Compound; Space group; System; Functional; Remark; Result
Nb2TaAu2; Fmmm; -; r2SCAN+SOC; -; D(E) averaged from about 0.4 eV below to about 0.4 eV above EF 0.631 states/eV per atom
Au5Ag2; C2/c; (001) surface, 11.2 Å film; PBEsol; -; computed bandgap 0.00 eV
VNCl4; P-1; -; PBEsol+DMFT; -; "largest long-lived d-shell local moment in the paramagnetic state 0.061 μB; largest instantaneous d-shell magnetic moment 1.604 μB"
HfTi2O6; P1; V_O^{0} (site 3 of 6), pure-element reservoirs, 36-atom supercell; HSE06; -; formation energy 4.32 eV
Nb6Mn5Ru; Immm; V_Nb^{0} (next to 6 Mn, 6 Nb and 2 Ru), pure-element reservoirs, 24-atom supercell; PBEsol; -; formation energy 3.28 eV
MgCd2Cl6; -; sheet; r2SCAN+D4; -; "computed largest gap near EF 4.852 eV; computed ε(lowest unoccupied) − ε(highest occupied) 4.852 eV"
Nb3TiC2Ge2; P3m1; Zr_Ti, substitution level 1/4; SG4; -; D(E) averaged from about 0.4 eV below to about 0.4 eV above EF 0.463 states/eV per atom
BaPdGeSi2; I4mm; -; LDA; -; D(E) averaged from about 0.4 eV below to about 0.4 eV above EF 0.344 states/eV per atom
Rh2O3(II)-type Al2O3; -; Au_Al, substitution level 1/16; r2SCAN+rVV10; -; substitutional energy 10.36 eV
Ni2CuAl4; R-3m; -; LDA; doubtful: it includes the strain energy of another functional's geometry; ΔEf -0.51 eV atom⁻¹
ordered Mg0.3Zn0.1Cd0.6S0.2Te0.8; P1; -; PET-MAD-S 1.6 (machine-learned potential); -; ΔEf -0.79 eV atom⁻¹
RuRhNiAl3; P4mm; -; HSE06; -; "D(E) averaged from about 0.4 eV below to about 0.4 eV above EF 0.182 states/eV per atom; isotropic shear modulus μ (Hill approximation) 116.8 GPa; modulus of elasticity (Hill average) 293.8 GPa; C11 345.0 GPa; C12 143.3 GPa; C13 114.3 GPa"
BaZn; P63/mmc; (10-10) surface, 12.0 Å film; r2SCAN+SOC; -; D(E) averaged from about 0.2 eV below to about 0.2 eV above EF 0.857 states/eV per atom
chalcopyrite Ga0.5Al0.5As(110); -; 6.0 Å thick film; GW (G0W0@r2SCAN); -; computed bandgap 1.40 eV
CuF3; Im-3; Pt substituting for Cu, 1 in 8; PBEsol; -; D(E) averaged from about 0.4 eV below to about 0.4 eV above EF 0.520 states/eV per atom
Sr2MgAu; P4/mmm; (110) surface, 8.1 Å film; TASK; doubtful; D(E) averaged from about 0.2 eV below to about 0.2 eV above EF 0.782 states/eV per atom
HfVPd3Te10; P1; v_Te^{0} (site 5 of 10), pure-element reservoirs, 30-atom supercell; PBEsol; -; formation energy 1.49 eV
CoPtF6(10-10); R-3; 4.3 Å thick film; r2SCAN; -; maximum local spin moment 3.042 μB
PtNi5Al6; Cmmm; (010) surface, 18.5 Å film; r2SCAN+rVV10; -; work function 4.89 eV
InN; F-43m; Pt_In, substitution level 1/27; MACE-MPA-0 (machine-learned potential); -; substitutional energy 2.82 eV
ordered GaSe0.5S0.5; Cm; V_Ga^{0} (site 6 of 6), pure-element reservoirs, 36-atom supercell; rVV10; -; formation energy 2.41 eV
Cr2Co; I4/mmm; V_Co^{0}, 27-atom supercell; HSE06; -; D(E) averaged from about 0.4 eV below to about 0.4 eV above EF 0.560 states/eV per atom
NaHgBiF6; P3; V_F^{0} (next to 2 Bi, 8 F, 1 Hg and 1 Na), 27-atom supercell; r2SCAN; -; "computed largest gap near EF 1.892 eV; computed ε(lowest unoccupied) − ε(highest occupied) 0.636 eV"
ordered Ru2Ta0.5Nb1.5C3; P1; -; PBEsol; -; average volume per atom 11.7 Å^3/atom
ordered HfZr0.75Ti0.25O; Cm; -; r2SCAN; -; "D(E) averaged from about 0.4 eV below to about 0.4 eV above EF 0.284 states/eV per atom; mixing enthalpy with respect to P2/m HfTiO and P2/m HfZrO 11.48 meV per atom"
Fe6Ga2B; P-62m; -; HISS; -; magnetic moment per atom 1.76 μ_B/atom
RbSeS2; P1; -; WC; -; CBM effective mass 0.78 m₀
YSc2N(11-20); R-3m; 4.9 Å thick film; r2SCAN+D3(BJ)+SOC; -; computed bandgap 0.00 eV
HfPd5Cu2(100); I4/mmm; 8.0 Å thick film; PET-OMat-S (machine-learned potential); -; surface energy 1.65 J m-2
CoPd2(010); Immm; 9.2 Å thick film; AM05; doubtful: it includes the strain energy of another functional's geometry; surface energy 2.25 J m-2
Zr2Pt3Si4; Cmce; (110) surface, 10.1 Å film; mBEEF; doubtful: it includes the strain energy of another functional's geometry; surface energy 1.50 J m-2
SiGe; C2; As substituting for Ge (site 2 of 3), 1 in 15; r2SCAN; -; "lattice parameter a 12.37 Å; cell parameter along the b axis 5.542 Å; lattice constant c 8.777 Å; average distance from the impurity site to the 4 nearest atoms 2.481 Å; per-atom volume change ΔV/V0 -0.122 %"